Computed values

ZrS2, sheet, two layers, turned 180°, S over S; MACE-MPA-0+D3(BJ) (machine-learned potential); interlayer binding energy of the bilayer: 0.297 J/m2
Ba$_2$SnGeO$_6$ (space group P4/mmm, tetragonal), 1 + 1 superlattice; DFT (PBEsol); average volume per atom: 13.1 A^3/atom
SnGeSe$_4$ (space group P$\bar{3}$m1, trigonal), 2 + 2 superlattice; PBE+D3(BJ); formation energy: -0.24 eV atom⁻¹
InGaSeTe, two-dimensional structure; PBE+D3(BJ); formation energy: -0.26 eV atom⁻¹
NbMoCSi (space group P3m1, trigonal); r2SCAN meta-GGA; density of states within about 0.4 eV of the Fermi energy: 0.584 states/eV per atom
LuTlPI, two-dimensional structure; vdW-DF-cx (remark: doubtful); E$_{vac}$ − E$_{VBM}$: 5.32 eV
NiPtAg$_2$Cu$_4$ (space group P4/mmm, tetragonal), 1 + 1 superlattice; SevenNet-0 (machine-learned potential); C$_{11}$: 209.6 GPa; C$_{12}$: 55.47 GPa; C$_{13}$: 133.4 GPa; C$_{33}$: 195.6 GPa; C$_{44}$: 50.85 GPa
In$_3$PSb$_2$ (space group P3m1, trigonal); rVV10 (remark: doubtful: it includes the strain energy of another functional's geometry); formation energy: -0.06 eV atom⁻¹